Calculated properties

Crystal & Symmetry & Case & Functional & Remark & Result \\
\hline
Ruddlesden–Popper Sr3Ti2O7 & I4/mmm & Sr and Ti on each other's sites, charge: 0 & r2SCAN meta-GGA & ends as another defect, in which an exchanged atom lies far from the site that it was given & energy to exchange two nearby atoms 5.56 eV \\
Ca$_2$AgBiS$_4$ & No. 42 & calcium vacancy (VCa), optimal growth conditions for forming the defect & r2SCAN with HSE06 band edges & further charges may be stable & formation energy with Fermi level at valence band top (charge +2) 1.89 eV; formation energy with Fermi level at valence band top (charge -1) 1.21 eV; formation energy with Fermi level at valence band top (charge -2) 1.49 eV \\
sinoite (disilicon dinitride oxide) & - & carbon on the silicon site (CSi), optimal growth conditions for forming the defect & r2SCAN with HSE06 band edges & - & formation energy with Fermi level at valence band top (charge +2) 4.58 eV; formation energy with Fermi level at valence band top (charge +1) 3.97 eV; formation energy with Fermi level at valence band top (charge 0) 4.51 eV; formation energy with Fermi level at valence band top (charge -1) 9.85 eV; formation energy with Fermi level at valence band top (charge -2) 14.96 eV \\
BiTaO$_4$ (bismuth tantalate) & No. 52 & (100)-oriented surface, top layer 2 O, then TaO$_2$, from the bulk band edges & HSE06 hybrid DFT & - & ionization energy 7.10 eV \\